Simulation summary

When Al on Si's site next to vanadium (V, which isn't a vacancy) on Si's site in 4H-SiC [P63mc] (4H polytype, charge -1, spin 1/2, on the hexagonal site of Si and the quasi-cubic site of Si, about Cs symmetry, nucleus: Si with 4 C at 1.86 to 1.89 Å, 3.1 Å from the atom with the most spin, mean of 4 alike) is calculated with DD-PBE0 on HSE06 geometries, the Voronoi atomic spin population ρ is 0.008 electrons.

We ran r2SCAN on HSE06 geometries on a Ba atom occupying a Hf lattice site adjacent to an O monovacancy in monoclinic hafnium dioxide (charge -3, spin 1/2, on the O site with 3 Hf at a mean 2.08 Å, about C1 symmetry, nucleus: Hf with 7 O at 2.05 to 2.24 Å, 3.49 Å from the atom with the most spin) and found that its Voronoi atomic spin population ρ is 0.007 electrons.

When a Tc atom occupying a Zr lattice site in monoclinic zirconium oxide (charge +2, spin 1/2, about C1 symmetry, nucleus: Tc with 7 O at 1.81 to 2.34 Å, part of the defect and with the most spin) is calculated with r2SCAN on HSE06 geometries, the Voronoi atomic spin population ρ is 0.780 electrons.